Relaxed structures from a DFT study of the aqueous equilibrium [Ru(OH)4(H2O)2] + C4H6O6 ⇌ [Ru(C4H3O6)(OH)(H2O)2] + 3 H2O; ligand, in any protonation state: L-tartrate

They can include metastable forms and fragments. Learned potentials proposed many of the starting structures.

A dissolved species (4 C, 8 H, 9 O and 1 Ru atoms, triplet), relaxed in B3LYP-D4 in a continuum of water:
22
pbc="F F F"
Ru -0.307 -0.596 1.044
O 0.336 -1.799 -0.399
C 1.297 -1.253 -1.115
O 1.839 -1.825 -2.047
C 1.633 0.18 -0.682
O 1.311 0.337 0.687
C 0.819 1.222 -1.488
O 1.285 1.277 -2.814
C -0.706 1.012 -1.453
O -1.244 0.487 -0.395
O -1.369 1.392 -2.417
H 2.703 0.38 -0.84
H 0.988 2.186 -0.969
O -2.127 -1.637 1.367
O 0.438 -1.674 2.414
O -0.942 0.817 2.467
H 0.532 1.542 -3.372
H -1.906 0.916 2.561
H 1.407 -1.602 2.477
H -0.587 1.712 2.321
H -2.711 -1.307 2.072
H -2.686 -1.765 0.58

A dissolved species (4 C, 10 H, 10 O and 1 Ru atoms, triplet), relaxed in B3LYP-D4 in a continuum of water:
25
pbc="F F F"
Ru -1.403 0.001 0.67
O -1.122 -1.435 -0.777
C 0.12 -1.608 -1.113
O 0.495 -2.398 -1.976
C 1.126 -0.739 -0.336
O 0.506 -0.053 0.73
C 1.811 0.247 -1.301
O 0.816 0.956 -2.005
C 2.724 1.194 -0.521
O 2.572 2.396 -0.473
O 3.711 0.542 0.087
H 1.904 -1.407 0.07
H 2.448 -0.337 -1.988
O -1.453 -1.684 2.04
O -1.529 1.402 -0.585
O -1.579 1.136 2.238
O -3.526 -0.123 0.72
H 1.217 1.512 -2.691
H -0.738 1.406 -1.172
H -0.738 1.582 2.432
H -1.509 -2.548 1.596
H 4.276 1.17 0.578
H -3.971 -0.122 -0.145
H -2.197 -1.655 2.667
H -3.961 0.563 1.255

A dissolved species (4 C, 8 H, 9 O and 1 Ru atoms, triplet), relaxed in B3LYP-D4 in a continuum of water:
22
pbc="F F F"
Ru 0.47 -1.344 0.132
O -1.485 -1.069 -0.359
C -1.856 0.127 -0.701
O -3.016 0.433 -0.965
C -0.733 1.177 -0.732
O 0.522 0.532 -1.015
C -0.555 1.895 0.616
O -1.624 2.788 0.805
C -0.385 0.986 1.852
O 0.251 -0.131 1.75
O -0.801 1.421 2.93
H -0.947 1.928 -1.503
H 0.407 2.44 0.536
O 0.773 -2.366 -1.678
O 0.204 -2.805 1.046
O 2.551 -1.385 0.491
H 0.633 0.406 -1.974
H -1.759 2.859 1.768
H 1.413 -3.098 -1.638
H -0.042 -2.739 -2.058
H 3.104 -1.429 -0.309
H 2.875 -0.626 1.006

A dissolved species (4 C, 10 H, 10 O and 1 Ru atoms, triplet), relaxed in B3LYP-D4 in a continuum of water:
25
pbc="F F F"
Ru 1.44 0.554 0.143
O -2.594 -1.99 -1.353
C -1.398 -1.642 -0.912
O -0.683 -2.403 -0.275
C -1.026 -0.202 -1.278
O 0.358 -0.035 -1.349
C -1.717 0.836 -0.339
O -3.108 0.846 -0.527
C -1.373 0.627 1.143
O -0.128 0.629 1.477
O -2.296 0.483 1.95
H -1.446 -0.015 -2.281
H -1.291 1.809 -0.636
O 1.256 2.414 -0.148
O 2.992 0.377 -0.984
O 2.754 0.93 1.771
O 1.597 -1.502 0.7
H -2.81 -2.9 -1.066
H -3.507 0.635 0.34
H 1.833 2.724 -0.867
H 2.717 0.196 -1.9
H 2.402 0.691 2.646
H 3.633 0.519 1.704
H 1.629 -1.628 1.664
H 0.765 -1.953 0.379

A dissolved species (4 C, 10 H, 10 O and 1 Ru atoms, singlet), relaxed in B3LYP-D4 in a continuum of water:
25
pbc="F F F"
Ru 0.781 -0.634 -1.468
O -0.163 1.138 -1.769
C -0.256 1.879 -0.711
O -0.794 2.985 -0.693
C 0.366 1.275 0.56
O 0.903 -0.008 0.319
C -0.673 1.2 1.687
O -1.743 0.333 1.33
C -0.02 0.69 2.975
O 0.953 1.22 3.472
O -0.595 -0.369 3.526
H 1.176 1.955 0.881
H -1.045 2.214 1.897
O 1.83 -2.447 -1.063
O 2.331 0.044 -2.24
O -0.093 -1.457 -2.939
O -0.996 -1.602 -0.473
H -2.572 0.829 1.25
H -1.358 -0.634 2.966
H 2.211 -2.857 -1.858
H 1.25 -3.126 -0.677
H 2.199 0.956 -2.562
H -0.609 -0.808 -3.45
H -1.404 -0.977 0.173
H -1.679 -1.801 -1.133

A dissolved species (4 C, 8 H, 9 O and 1 Ru atoms, singlet), relaxed in B3LYP-D4 in a continuum of water:
22
pbc="F F F"
Ru -0.403 1.306 1.174
O 0.702 2.12 -0.328
C 0.757 1.374 -1.387
O 1.356 1.681 -2.415
C 0.007 0.04 -1.274
O -0.693 -0.06 -0.032
C 1.002 -1.133 -1.376
O 2.044 -1.027 -0.444
C 0.263 -2.466 -1.246
O 0.434 -3.246 -0.332
O -0.586 -2.668 -2.249
H -0.723 -0.023 -2.096
H 1.45 -1.099 -2.381
O 1.04 1.241 2.329
O -1.495 2.804 1.152
O -1.544 0.333 2.684
H 1.688 -1.08 0.459
H -1.052 -3.519 -2.129
H 1.828 1.659 1.928
H -2.241 2.706 1.774
H -1.325 0.618 3.588
H -2.508 0.438 2.602

A dissolved species (4 C, 10 H, 10 O and 1 Ru atoms, singlet), relaxed in B3LYP-D4 in a continuum of water:
25
pbc="F F F"
Ru 0.814 1.567 1.894
O -2.562 -3.233 -2.362
C -1.433 -3.067 -1.686
O -0.677 -3.995 -1.477
C -1.186 -1.646 -1.157
O -2.149 -0.739 -1.651
C 0.247 -1.187 -1.456
O 0.399 -1.006 -2.847
C 0.579 0.111 -0.708
O 0.45 0.051 0.562
O 0.949 1.097 -1.368
H -1.313 -1.713 -0.065
H 0.941 -1.961 -1.083
O 1.368 2.815 0.653
O 2.068 0.482 2.719
O 1.117 3.04 3.385
O -0.975 1.482 2.365
H -3.032 -2.372 -2.41
H -1.849 -0.411 -2.517
H 0.744 -0.102 -2.977
H 1.297 2.395 -0.244
H 2.152 -0.364 2.238
H 1.443 3.883 3.021
H 1.766 2.78 4.064
H -1.158 2.093 3.106

A dissolved species (4 C, 10 H, 10 O and 1 Ru atoms, singlet), relaxed in B3LYP-D4 in a continuum of water:
25
pbc="F F F"
Ru 0.721 -0.576 -1.534
O -0.255 1.19 -1.81
C -0.334 1.919 -0.744
O -0.893 3.015 -0.701
C 0.336 1.321 0.506
O 0.881 0.042 0.252
C -0.657 1.245 1.672
O -1.74 0.378 1.359
C 0.05 0.735 2.933
O 1.038 1.27 3.393
O -0.496 -0.33 3.501
H 1.152 2.009 0.795
H -1.021 2.259 1.897
O 1.799 -2.378 -1.191
O 2.226 0.17 -2.334
O -0.131 -1.445 -2.991
O -1.084 -1.491 -0.537
H -2.578 0.865 1.351
H -1.279 -0.598 2.971
H 1.433 -3.137 -1.68
H 1.806 -2.648 -0.257
H 2.97 -0.461 -2.309
H -0.695 -0.829 -3.491
H -1.461 -0.88 0.14
H -1.787 -1.647 -1.189

A dissolved species (4 C, 10 H, 10 O and 1 Ru atoms, singlet), relaxed in B3LYP-D4 in a continuum of water:
25
pbc="F F F"
Ru 0.758 -0.65 -1.457
O -0.179 1.125 -1.76
C -0.264 1.87 -0.703
O -0.797 2.979 -0.687
C 0.359 1.266 0.567
O 0.886 -0.021 0.328
C -0.675 1.203 1.698
O -1.755 0.345 1.349
C -0.02 0.69 2.985
O 0.961 1.211 3.474
O -0.604 -0.361 3.542
H 1.175 1.942 0.882
H -1.037 2.221 1.909
O 1.785 -2.474 -1.047
O 2.314 0.016 -2.228
O -0.12 -1.475 -2.924
O -1.031 -1.596 -0.461
H -2.577 0.851 1.261
H -1.372 -0.621 2.988
H 2.565 -2.609 -1.612
H 1.229 -3.261 -1.18
H 2.19 0.927 -2.554
H -0.641 -0.827 -3.432
H -1.431 -0.968 0.186
H -1.719 -1.783 -1.122

A dissolved species with 12 outer waters (4 C, 32 H, 21 O and 1 Ru atoms, triplet), relaxed in B3LYP-D4 in a continuum of water:
58
pbc="F F F"
Ru 0.496 0.044 -0.169
O 1.458 -1.532 -0.94
C 2.501 -1.175 -1.645
O 3.279 -1.988 -2.137
C 2.654 0.342 -1.797
O 2.099 0.975 -0.663
C 1.927 0.871 -3.056
O 2.595 0.441 -4.217
C 0.431 0.524 -3.121
O -0.238 0.394 -2.025
O -0.097 0.424 -4.235
H 3.721 0.598 -1.887
H 1.957 1.974 -2.966
O -1.294 -0.994 0.223
O 1.125 -0.395 1.572
O -0.441 1.763 0.47
H 1.94 0.419 -4.938
H -1.229 1.57 1.056
H 2.098 -0.641 1.582
H 0.158 2.443 0.937
H -1.928 -0.455 0.763
H -1.778 -1.338 -0.603
O -2.029 -0.148 4.248
H -1.654 0.466 4.897
H -1.306 -0.803 4.049
O -1.482 3.273 -1.691
H -1.082 2.757 -0.959
H -1.666 4.145 -1.309
O -1.24 -3.511 1.55
H -1.273 -2.675 1.038
H -2.168 -3.768 1.661
O 1.206 1.457 3.618
H 0.371 1.398 4.107
H 1.125 0.779 2.905
O -2.45 -2.003 -1.861
H -2.62 -1.362 -2.606
H -3.307 -2.409 -1.663
O 3.691 -1.117 1.583
H 3.792 -1.991 1.13
H 4.024 -1.257 2.482
O -2.82 -0.222 -3.855
H -1.888 0.017 -4.053
H -3.174 0.556 -3.359
O 3.976 -3.485 0.19
H 3.292 -4.129 0.431
H 3.72 -3.173 -0.702
O -2.499 0.805 1.806
H -2.366 0.52 2.755
H -3.398 1.158 1.736
O -0.098 -1.9 3.527
H 0.363 -1.364 2.839
H -0.546 -2.594 2.993
O -3.765 1.912 -2.37
H -4.129 1.562 -1.543
H -2.962 2.422 -2.098
O 1.1 3.396 1.74
H 0.647 4.202 2.033
H 1.182 2.824 2.548

A dissolved species with 12 outer waters (4 C, 34 H, 22 O and 1 Ru atoms, singlet), relaxed in B3LYP-D4 in a continuum of water:
61
pbc="F F F"
Ru 1.607 0.045 -0.754
O 0.551 1.685 -0.144
C 0.805 2.056 1.065
O 0.332 3.076 1.575
C 1.758 1.137 1.84
O 2.225 0.071 1.036
C 1.072 0.576 3.096
O -0.009 -0.268 2.767
C 2.079 -0.216 3.936
O 3.144 0.237 4.305
O 1.694 -1.445 4.249
H 2.618 1.754 2.156
H 0.739 1.422 3.721
O 2.817 -1.607 -1.268
O 2.846 1.095 -1.632
O 0.389 -0.363 -2.191
O 0.116 -1.309 0.279
H -0.895 0.215 2.876
H 0.807 -1.588 3.844
H 2.795 -1.816 -2.243
H 2.483 -2.424 -0.812
H 2.547 2.039 -1.717
H -0.402 0.218 -2.166
H 0.042 -1.006 1.221
H -0.806 -1.228 -0.094
O -2.412 -0.992 -0.594
H -2.61 -1.61 -1.342
H -2.341 -0.099 -0.996
O -2.76 -2.69 -2.711
H -1.8 -2.855 -2.882
H -3.13 -3.556 -2.481
O 1.637 -3.561 0.158
H 1.245 -4.307 -0.319
H 0.913 -2.899 0.26
O -2.903 1.231 5.657
H -2.833 0.399 6.152
H -3.807 1.54 5.831
O 2.587 -2.238 -3.875
H 3.138 -2.985 -4.153
H 1.68 -2.606 -3.775
O -1.718 1.48 -1.61
H -2.038 2.205 -2.165
H -1.006 1.848 -1.041
O -3.952 -0.806 1.648
H -3.435 -0.94 0.814
H -3.967 -1.676 2.076
O -2.287 0.932 2.973
H -2.933 0.313 2.552
H -2.559 1.015 3.916
O 0.041 4.805 -0.642
H -0.864 4.775 -0.989
H 0.021 4.234 0.158
O 0.946 1.663 -4.21
H 0.869 0.901 -3.601
H 0.07 1.737 -4.617
O 1.895 3.573 -2.38
H 1.201 3.965 -1.803
H 1.421 3.044 -3.058
O -0.013 -2.852 -2.995
H 0.241 -3.424 -2.254
H 0.108 -1.921 -2.647
